Computed values

PET-MAD-S 1.6 (machine-learned potential) gives Va_Se^× in ZrSnS3Se (Imm2) (24-atom cell, from the pure elements) a defect formation energy of 1.91 eV.
HISS gives Y8SiTe3Se3 (R-3m) a density of states within about 0.4 eV of the Fermi level of 0.354 states/eV per atom.
SCAN predicts that Al_Sn in ordered Sn0.1Si0.9 (I-4) (1 in 4) (remark: doubtful: it includes the strain energy of another functional's geometry) has a substitution energy of 0.32 eV.
GGA-PBEsol gives the (001) surface plane of GaAl2PAs2 (Immm) (11.3 Å film) a work function of 4.63 eV.
TASK gives the (001) surface plane of barium hexafluorostannate (BaSnF6) (Fm-3m) (9.1 Å film) an electron affinity of 1.41 eV.
GGA-PBEsol gives the (010) surface of AgGaTe2 (P21/c) (4.1 Å film) a surface energy of 0.26 J/m2.
vdW-DF-C09 gives the (100) surface plane of LaHfNbN3 (P2_1/m) (16.7 Å film) a calculated band gap of 0.00 eV.
GGA-PBEsol gives Va_O^× (next to 1 Ru and 1 Ta) in Ba2TaRuO6 (P4/mmm) (30-atom cell, from the pure elements) a defect formation energy of 4.76 eV.
PBEsol+D3(BJ) predicts that the (010) surface plane of CaCuBi (Pnma) (11.5 Å film) has an ionization energy of 3.25 eV.
HSE predicts that ordered Hg0.25Zn0.75S0.75Se0.25 (R3m) has an energy of formation of -0.75 eV/atom.
GGA-PBEsol gives Nd2Ni2Al (Immm) a lattice constant b of 5.289 Å, a density of 7.674 g/cm³ and a mean distance to the nearest neighbour of 2.661 Å.
r²SCAN predicts that Ga3Al3P4As2 (Cm) has a lattice constant a of 14.53 Å, a lattice constant b of 3.902 Å and a lattice constant c of 9.324 Å.